| Compound | Case | Functional | Smallest bond length d(Ga–As) [angstrom] | Longest Ga–As bond length [angstrom] | Interatomic distance of the Ga-O bond (substrate to adsorbate) [angstrom] |
|---|---|---|---|---|---|
| clean (110)-oriented GaAs surface | surface Ga atom (bonded to 3 As, and to O of the adsorbate; 0.5 Å below the adsorbate-free surface's top heavy atom) beside intact adsorbed H2O, coverage 0.74 per nm² | r2SCAN+rVV10 | 2.43 | 2.45 | 2.13 |